- NbRu2Al (Fm-3m), +1.6% uniaxial strain along [001], other dimensions held: r2SCAN+SOC density of states within about 0.2 eV of the Fermi energy 0.042 states/eV per atom, strain energy per atom 4.919 meV/atom, uniaxial stress σ (positive in tension) 6.643 GPa
- rhombohedral Zr2Y (R-3m): DFT (r2SCAN) density of states within about 0.2 eV of the Fermi energy 1.289 states/eV per atom, Fermi-surface average of vF 2.618 10⁵ m/s, polarization-averaged intraband plasma energy 3.424 eV, unscreened plasma energy in the basal plane 3.480 eV, (ρλ)_avg over directions 13.36 10⁻¹⁶ Ω m², (ρλ)_ab 13.01 10⁻¹⁶ Ω m²
- rhombohedral VS2 (vanadium disulfide) (R-3m): r2SCAN+rVV10 (remark: not the ground state; doubtful) density of states within about 0.2 eV of the Fermi energy 0.734 states/eV per atom, Fermi-surface average of vF 3.013 10⁵ m/s
- trigonal ZrHf2S3Te3 (P3m1): rVV10 density of states within about 0.2 eV of the Fermi energy 0.287 states/eV per atom, shear modulus (VRH average) 19.92 GPa, Young's modulus (Voigt–Reuss–Hill average) 49.60 GPa, elastic stiffness coefficient c11 91.16 GPa, elastic stiffness coefficient c12 19.19 GPa, elastic stiffness coefficient c13 12.22 GPa
- delta-tungsten mononitride, +0.75% [0001]/[1-100] shear strain: mBEEF density of states within about 0.2 eV of the Fermi energy 0.477 states/eV per atom, Fermi-surface average of vF 7.553 10⁵ m/s, strain energy per atom 0.279 meV/atom, shear component of the stress tensor 0.932 GPa
- tetragonal AgLaSb2 (P4/nmm): r2SCAN+SOC density of states within about 0.2 eV of the Fermi energy 0.208 states/eV per atom
- tetragonal Ni4W (I4/mmm): DFT (r2SCAN) density of states within about 0.2 eV of the Fermi energy 1.251 states/eV per atom, spin polarisation near the Fermi level -49.79 %, largest local spin magnetic moment μ_spin 0.817 μB
- tetragonal Fe2Sr2OS2Cl2 (I4/mmm), -1% uniaxial deformation along [001]: DFT-PBEsol density of states within about 0.2 eV of the Fermi energy 0.444 states/eV per atom, spin polarisation near the Fermi level -56.97 %, largest local spin magnetic moment μ_spin 3.344 μB, strain energy per atom 0.530 meV/atom, uniaxial stress σ (positive in tension) -0.863 GPa
- cubic TaHf3O (Pm-3m), +4.5% uniaxial deformation along [110]: DFT-PBEsol density of states within about 0.2 eV of the Fermi energy 0.611 states/eV per atom, strain energy per atom 21.08 meV/atom, uniaxial stress σ (positive in tension) 8.451 GPa
- orthorhombic SnSe (tin selenide) (Fmm2), external pressure of 3 GPa: rev-vdW-DF2 density of states within about 0.2 eV of the Fermi energy 0.197 states/eV per atom, Fermi-surface average of vF 5.260 10⁵ m/s
- cubic SnCuRh2 (Fm-3m), cell parameters taken from Rh2CuGe: rMS-RPBEl density of states within about 0.2 eV of the Fermi energy 0.342 states/eV per atom, Fermi-surface average of vF 5.767 10⁵ m/s
- orthorhombic Bi2SnPd (Cmmm), cell parameters taken from PdSnSb2: r2SCAN-L density of states within about 0.2 eV of the Fermi energy 0.557 states/eV per atom
- orthorhombic InPt3 (Cmmm): DFT (LDA) density of states within about 0.2 eV of the Fermi energy 0.636 states/eV per atom, Fermi-surface average of vF 4.224 10⁵ m/s, E − E(Pm-3m) 86.15 meV/atom
- HfGaAl (Imma): r2SCAN+SOC density of states within about 0.2 eV of the Fermi energy 0.259 states/eV per atom
- monoclinic Al2AuAg3La2Mg2 (C2): hybrid DFT (HSE06) density of states within about 0.2 eV of the Fermi energy 0.612 states/eV per atom
- ScTi2N3 (P-3m1), on the lattice of ScHf2N3: r2SCAN+SOC density of states within about 0.2 eV of the Fermi energy 0.374 states/eV per atom
- orthorhombic CuRu5W2 (Amm2): hybrid DFT (HSE06) density of states within about 0.2 eV of the Fermi energy 0.532 states/eV per atom
- cubic Zn2AgLa (F-43m), cell parameters taken from ScAgZn2: MS2 density of states within about 0.2 eV of the Fermi energy 0.280 states/eV per atom, Fermi-surface average of vF 5.621 10⁵ m/s
- hexagonal Rh5Mo (P-62m), cell parameters taken from MoPd5: DFT (r2SCAN) density of states within about 0.2 eV of the Fermi energy 1.179 states/eV per atom, polarization-averaged intraband plasma energy 5.006 eV, unscreened plasma energy in the basal plane 4.450 eV, unscreened plasma frequency along c 5.965 eV, (ρλ)_avg over directions 7.865 10⁻¹⁶ Ω m², (ρλ)_ab 10.57 10⁻¹⁶ Ω m²
- tetragonal ZnCu3Ag2 (P4/mmm): r2SCAN+rVV10 density of states within about 0.2 eV of the Fermi energy 0.280 states/eV per atom
- tetragonal Fe3WSi2 (P4/mmm), +0.75% uniaxial deformation along [100]: revTPSS density of states within about 0.2 eV of the Fermi energy 0.461 states/eV per atom
- A15 Cr3Ge, (001) biaxial strain, ε = -3%: DFT (r2SCAN) density of states within about 0.2 eV of the Fermi energy 0.696 states/eV per atom, direction-averaged in-plane stress σip (positive for tension) -18.53 GPa
- rhombohedral Au3NiMg2 (R-3m): DFT (r2SCAN) density of states within about 0.2 eV of the Fermi energy 0.508 states/eV per atom
- monoclinic Cu3Ag2Pt (P2/m): optB86b-vdW density of states within about 0.2 eV of the Fermi energy 0.319 states/eV per atom